Calculated properties

## H-terminated Ge(001)-(2×1) except at the reaction site, reaction Cl* + H* → HCl(g) (recombinative desorption) at facing atoms of two dimer rows (Ge-Cl and Ge-H), surface cell area 2.56 nm²
r²SCAN+rVV10 results
remark: a state with two lone dangling bonds may have a lower, spin-polarized form
change in the reaction energy on including ZPE, with the products fully separated: -0.06 eV

## β-Si<sub>3</sub>N<sub>4</sub>(0001) with 6.0 × 10¹⁴ NH<sub>2</sub>/cm² and 6.0 × 10¹⁴ NH/cm², etch step (*N)ZrF3 + HCl(g) → *NH + ZrClF3(g) (HCl breaking the last Zr-N back bond; once the site has reacted with 2 HF; Zr in place of the reacting Si atom; the site also has a dative bond to *NH2), 1.50 nm² supercell
r²SCAN+rVV10 results
zero-point contribution to ΔE<sub>rxn</sub> from separated reactants to separated products: 0.09 eV

## F/Si(100)-(2×1) with F-Si-Si-F dimers, etch step (*Si)2(*SiF)SiF → the surface without it + SiF2(g) (SiF2 leaving, with its neighbour's F; doped with P; P in place of a subsurface Si, two bonds from the site), 1.18 nm² supercell
r²SCAN+rVV10 results
remark: a state is metallic, and so sensitive to the k-mesh; for the first to leave a perfect terrace; for very heavy doping, and the dopant's effect is uncertain by about 0.1 eV
zero-point energy change of reaction, to the separated products: -0.14 eV